First-principles data

revPBE run on cubic LuH2 finished: speed of sound for longitudinal waves = 4.24 km/s, shear wave velocity = 2.52 km/s, T_Debye = 373 K; vs observed: Debye temperature = 361 K